Computed values

freestanding HfO2 membrane with (011) faces and 8 cation layers, derived from the polar oIII polymorph (Pca2_1), [001] polar axis, added O coverage of 1 per 37 Å² on each face, bound as peroxide; PBEsol on r2SCAN+rVV10 geometries (remark: not checked against measurements); bulk energy of the parent phase with respect to monoclinic P21/c bulk 60.0 meV per cation